With r²SCAN on HSE06 geometries, we obtain for a P-on-C substitution neighboring a Be-on-Si substitution in 4H-carborundum (4H polytype, charge 0, spin 1/2, on the hexagonal site of Si and the quasi-cubic site of C, about C1 symmetry, nucleus: P with 1 Be at 2.12 Å and 3 Si at 2.16 to 2.17 Å, part of the defect and with the most spin) a net spin on the atom (in its Voronoi cell) of 0.218 electrons.
With r²SCAN on HSE06 geometries, we obtain for a Nb-on-Hf substitution neighboring a N-on-O substitution in monoclinic hafnium(IV) oxide (charge -1, spin 1/2, on the O site with 4 Hf at a mean 2.20 Å, about C1 symmetry, nucleus: O with 2 Hf at 2.01 to 2.14 Å and 1 Nb at 2.05 Å, 2.05 Å from the atom with the most spin) a net spin on the atom (in its Voronoi cell) of 0.037 electrons.
Calculations on a missing O atom neighboring a La-on-Zr substitution in hafnium zirconate (HfZrO<sub>4</sub>) in Pc (polar orthorhombic phase, Hf and Zr in alternate (001) planes, charge 0, spin 1/2, on the O site with 1 Hf and 2 Zr at a mean 2.11 Å, about C1 symmetry, nucleus: Hf with 7 O at 2.03 to 2.26 Å, 3.51 Å from the atom with the most spin) with DD-PBE0 on HSE06 geometries yield a net spin on the atom (in its Voronoi cell) of 0.006 electrons.
Calculations on Rh on Ti's site in tetragonal SrTiO3 in I4/mcm (charge +1, spin 1, about C1 symmetry, nucleus: Ti with 6 O at 1.85 to 2.14 Å, 3.99 Å from the atom with the most spin, mean of 2 alike) with DD-PBE0 on HSE06 geometries (remark: some of the distortion may be the host's own) yield a net spin on the atom (in its Voronoi cell) of -0.006 electrons.
With r²SCAN on HSE06 geometries, we obtain for Cu in an interstitial position neighboring a Ge-on-Si substitution in α-quartz silicon(IV) oxide (charge +2, spin 1/2, about C1 symmetry, nucleus: Cu with 4 O at 1.88 to 2.24 Å, part of the defect and with the most spin) a net spin on the atom (in its Voronoi cell) of 0.698 electrons.
With r²SCAN on HSE06 geometries, we obtain for F on O's site next to N on O's site in hexagonal La2O3 in P-3m1 (charge -1, spin 1/2, on the O site with 6 La at a mean 2.73 Å and the O site with 4 La at a mean 2.39 Å, about Cs symmetry, nucleus: La with 1 N at 2.30 Å and 6 O at 2.38 to 2.83 Å, 6.69 Å from the atom with the most spin) (remark: this charge is never the stable one; the defect's images may have set the spin's place) a net spin on the atom (in its Voronoi cell) of 0.013 electrons.
Calculations on Tc on Zr's site in monoclinic ZrO2 in P21/c (charge 0, spin 3/2, about C1 symmetry, nucleus: Tc with 6 O at 1.94 to 2.16 Å, part of the defect and with the most spin) with DD-PBE0 on HSE06 geometries yield a net spin on the atom (in its Voronoi cell) of 2.425 electrons.
Calculations on substitutional Se neighboring substitutional Ga in diamond cubic elemental silicon in Fd-3m (charge 0, spin 1/2, about C3v symmetry, nucleus: Si with 4 Si at 2.36 Å, 4.49 Å from the atom with the most spin, mean of 3 alike) with PBEsol on HSE06 geometries (remark: probably depends on the cell's size) yield a net spin on the atom (in its Voronoi cell) of 0.002 electrons.
Calculations on C on O's site next to Y on Al's site in α-Al2O3 in R-3c (charge +3, spin 1/2, about C1 symmetry, nucleus: Y with 9 O at 2.01 to 3.01 Å and 1 C at 2.31 Å, part of the defect, 2.31 Å from the atom with the most spin) with DD-PBE0 on HSE06 geometries yield a net spin on the atom (in its Voronoi cell) of 0.036 electrons.
Calculations on an Y-on-Zr substitution neighboring a La-on-Zr substitution in zircon (ZrSiO<sub>4</sub>) (charge 0, spin 1, about C1 symmetry, nucleus: Si with 4 O at 1.60 to 1.62 Å, 6.5 Å from the atom with the most spin) with hybrid DFT (HSE06) (remark: the defect's images may have set the spin's place) yield a net spin on the atom (in its Voronoi cell) of -0.019 electrons, a net s spin on the atom (in its PAW sphere) of -0.004 electrons, a net p spin on the atom (in its PAW sphere) of -0.011 electrons and a net d spin on the atom (in its PAW sphere) of -0.005 electrons.
With hybrid DFT (HSE06), we obtain for a Zn-on-Ga substitution neighboring a Ti-on-Ga substitution in beta-gallium sesquioxide (charge +1, spin 1/2, on the Ga site with 4 O at a mean 1.84 Å and the Ga site with 6 O at a mean 2.00 Å, about C1 symmetry, nucleus: Ga with 6 O at 1.93 to 2.07 Å, 2.04 Å from the atom with the most spin) a net spin on the atom (in its Voronoi cell) of -0.006 electrons, a net s spin on the atom (in its PAW sphere) of -0.003 electrons and a net p spin on the atom (in its PAW sphere) of -0.005 electrons.
With PBEsol on HSE06 geometries, we obtain for a Tc-on-Ga substitution in zinc-blende gallium monophosphide (charge -1, spin 1/2, about C3v symmetry, nucleus: P with 4 Ga at 2.35 to 2.36 Å, 5.88 Å from the atom with the most spin, mean of 3 alike) a net spin on the atom (in its Voronoi cell) of 0.011 electrons.
With hybrid DFT (HSE06), we obtain for vanadium (V, which isn't a vacancy) on Hf's site in HfSiO4 in I41/amd (charge -2, spin 3/2, about C2v symmetry, nucleus: V with 6 O at 2.12 to 2.22 Å, part of the defect and with the most spin) a net spin on the atom (in its Voronoi cell) of 2.732 electrons, a net s spin on the atom (in its PAW sphere) of 0.012 electrons, a net p spin on the atom (in its PAW sphere) of 0.013 electrons and a net d spin on the atom (in its PAW sphere) of 2.662 electrons.
Calculations on a Pd-on-Si substitution in beta-trisilicon tetranitride (charge -2, spin 1, about Cs symmetry, nucleus: Si with 4 N at 1.64 to 1.77 Å, 2.95 Å from the atom with the most spin, mean of 2 alike) with r²SCAN on HSE06 geometries yield a net spin on the atom (in its Voronoi cell) of 0.012 electrons.
Calculations on Ge on P's site in zinc-blende InP in F-43m (charge 0, spin 1/2, about C1 symmetry, nucleus: P with 4 In at 2.56 to 2.58 Å, 4.19 Å from the atom with the most spin) with DD-PBE0 on HSE06 geometries (remark: sensitive to the k-mesh) yield a net spin on the atom (in its Voronoi cell) of 0.068 electrons.
With hybrid DFT (HSE06), we obtain for a Ti-on-Al substitution in wurtzite aluminium nitride (charge -1, spin 1, about C3v symmetry, nucleus: Ti with 4 N at 2.07 to 2.22 Å, part of the defect and with the most spin) a net spin on the atom (in its Voronoi cell) of 1.597 electrons, a net s spin on the atom (in its PAW sphere) of 0.011 electrons, a net p spin on the atom (in its PAW sphere) of 0.010 electrons and a net d spin on the atom (in its PAW sphere) of 1.462 electrons.
With DD-PBE0 on HSE06 geometries, we obtain for substitutional Fe in diamond-cubic germanium (at the measured lattice, charge -2, spin 2, about D2d symmetry, nucleus: Ge with 1 Fe at 2.40 Å and 3 Ge at 2.44 to 2.45 Å, 2.4 Å from the atom with the most spin, mean of 4 alike) a net spin on the atom (in its Voronoi cell) of 0.030 electrons.
With r²SCAN on HSE06 geometries, we obtain for Be on C's site next to N on C's site in C in Fd-3m (charge 0, spin 1/2, about Cs symmetry, nucleus: C with 4 C at 1.53 to 1.55 Å, 2.41 Å from the atom with the most spin) a net spin on the atom (in its Voronoi cell) of 0.033 electrons.
Calculations on a Mn-on-Mg substitution in periclase (magnesium monoxide) (charge 0, spin 5/2, about Oh symmetry, nucleus: Mn with 6 O at 2.16 Å, part of the defect and with the most spin) with DD-PBE0 on HSE06 geometries yield a net spin on the atom (in its Voronoi cell) of 4.617 electrons.